ψ-Au$_3$In$_2$ / r2SCAN meta-GGA / density of states within about 0.2 eV of the Fermi level: 0.274 states/eV per atom
NaCuTiN$_2$ (space group P-4m2, #115) / RPBE (remark: doubtful: it includes the strain energy of another functional's geometry) / energy of formation: -0.45 eV/atom
Sr$_5$Si$_3$ (space group I4/mcm, #140) / r2SCAN meta-GGA / density of states within about 0.4 eV of the Fermi level: 0.412 states/eV per atom
SnSi2C3 (space group P63mc) / PET-OMat-S (machine-learned potential) / volume: 12.4 Å³/atom
ST12 germanium / Tersoff (force field) / elastic constant C44: 22.91 GPa / Poisson's ratio (Hill average): 0.229 / Vickers hardness (empirical estimate): 3.326 GPa / longitudinal speed of sound in a polycrystal: 3.363 km/s / transverse speed of sound in a polycrystal: 1.995 km/s / elastic Debye temperature: 235.5 K; vs lab value: Ge (Fd-3m): Poisson's ratio 0.28; Ge (cubic, Fd-3m): longitudinal speed of sound 5.295 km/s (0 K), transverse speed of sound 3.2 km/s; Ge (diamond, Fd-3m): Knoop hardness 780 kgf/mm² (300 K); Ge (phase not stated): Debye temperature 374 K (low temperature limit)
MgZn$_2$O$_3$ (space group R3, #146), biaxially strained by +1.6% in the (0001) plane / DFT (PBEsol) / hole mass (harmonic mean over directions): 0.672 m_e / energy relative to the unstrained cell: 3.505 meV/atom / mean in-plane stress, positive in tension: 3.034 GPa
ordered ZnSn$_{0.5}$Si$_{0.5}$O$_3$ (space group R3, #146) / rigid-ion Morse (force field) / shear modulus (Hill average): 67.76 GPa / Young's modulus (Hill average): 178.0 GPa / elastic constant C11: 325.7 GPa / elastic constant C12: 140.6 GPa / elastic constant C13: 67.83 GPa / elastic constant C33: 255.9 GPa
RuVO$_4$ (space group P2$_1$/c, #14) / DFT (PBEsol) / density: 6.580 g/cm³ / mean distance to the nearest neighbour: 1.929 Å / lattice constant a: 4.786 Å / lattice constant b: 4.768 Å / lattice constant c: 4.778 Å / β of the conventional cell: 90.47 °
In2Ga2AlN5 (space group R-3m) / DFT (PBEsol) (remark: doubtful) / hole mass (harmonic mean over directions): 0.638 m_e
CoNi$_2$Ge$_6$ (space group I4/mmm, #139) / PET-OMat-S (machine-learned potential) / energy of formation: -0.17 eV/atom
ordered Mg$_{0.5}$Cd$_{0.5}$CuO$_2$ (space group R3m, #160) / PET-OMat-S (machine-learned potential) / lowest optical phonon at the zone centre (negative if imaginary): 43.76 cm⁻¹
Ga$_2$AlP$_3$ (space group Cm, #8), Cm atomic arrangement with 39% mixed pairs / PET-OMAD-S (machine-learned potential) / volume: 20.2 Å³/atom
SrI$_2$ (strontium iodide) (space group Pnma, #62), uniaxial [100] strain of +0.75% / HSE06@PBE / computed band gap: 4.70 eV
ordered W$_{0.5}$Mo$_{0.5}$Ge$_{0.5}$Si$_{1.5}$ (space group Cm, #8), biaxially strained by +3% in the (001) plane / revPBE / density of states within about 0.2 eV of the Fermi level: 0.164 states/eV per atom
gamma-titanium monohydride (space group P4$_2$/mmc, #131), biaxially strained by -1.5% in the (001) plane / PW91 / density of states within about 0.2 eV of the Fermi level: 0.588 states/eV per atom / mean Fermi velocity: 2.469 10⁵ m/s / energy relative to the unstrained cell: 2.534 meV/atom / mean in-plane stress, positive in tension: -2.894 GPa
CoGe (cobalt monogermanide) (space group Pm-3m, #221) / rev-vdW-DF2 / density of states within about 0.2 eV of the Fermi level: 0.749 states/eV per atom / spin polarisation near the Fermi level: -44.53 % / largest spin moment on one atom: 0.765 μB / energy relative to the P213 structure: 186.4 meV/atom
Al2GaN4Y (space group Pm), same cell size and shape as InGaAl2N4 / HSEsol / computed band gap: 3.49 eV
Ag$_2$Cu$_3$NiSn$_2$ (space group Pm, #6) / r2SCAN meta-GGA / density of states within about 0.2 eV of the Fermi level: 0.327 states/eV per atom
PtAs2 (space group Pa-3) / DFT (PBE) / lattice constant a: 6.059 Å / density: 10.30 g/cm³ / mean distance to the nearest neighbour: 2.477 Å; vs lab value: a = 5.968 Å (pyrite, 298 K, X-ray diffraction), density 10.6 g/cm³ (sperrylite, printed as specific gravity)
Zn2HfSiO6 (space group R3) / r2SCAN meta-GGA / computed band gap: 4.26 eV
orthorhombic perovskite barium titanate, ε$_{biax}$ = +3% in the (001) plane, all other strains zero / DFT-LDA / energy relative to the unstrained cell: 26.05 meV/atom / mean in-plane stress, positive in tension: 10.55 GPa
LaSc3O6 (space group P3m1) / DFT (PBE) (remark: doubtful: it includes the strain energy of another functional's geometry) / energy of formation: -3.29 eV/atom
CsRbAgAsCl$_6$ (space group F-43m, #216) / r2SCAN meta-GGA / mean electron mass: 0.35 m_e
Li$_2$PdSe$_2$ (space group Immm, #71) / DFT (PBEsol) / lowest optical phonon at the zone centre (negative if imaginary): -50.56 cm⁻¹
ordered Mg$_{0.2}$Zn$_{0.8}$O (space group P6$_3$mc, #186) / MACE-MPA-0 (machine-learned potential) / bulk modulus: 129 GPa
Hf2SnSiO8 (space group I-4m2), +3% biaxial strain in the (100) plane / DFT (PBEsol) / energy relative to the unstrained cell: 22.57 meV/atom / mean in-plane stress, positive in tension: 9.703 GPa
WCrN (space group P4/nmm, #129) / DFT (PBEsol) / energy of formation: -0.28 eV/atom
ordered Hf$_{0.25}$Zr$_{0.75}$S$_2$, sheet / HSE06 hybrid DFT / computed smallest direct gap: 2.010 eV
ordered Sn$_{0.5}$Ge$_{0.5}$S$_{0.25}$Se$_{0.75}$ (space group Pm, #6), uniaxial [100] strain of -2.4% / rev-vdW-DF2 / volume: 24.7 Å³/atom
Mo$_2$CoNiSi$_8$ (space group P2/m, #10), at 12 gigapascals / SCAN / volume: 13.3 Å³/atom
TiCrN2 (space group Fd-3m) / DFT (PBEsol) / density: 5.966 g/cm³ / mean distance to the nearest neighbour: 2.062 Å / lattice constant a: 8.289 Å
As$_2$Se$_3$ (arsenic triselenide) (space group C2/m, #12), biaxially strained by +4.5% in the (100) plane / PBE+D3(BJ) / longest distance from Se to its first shell of neighbours: 3.090 Å / strain normal to the (100) plane: -2.469 %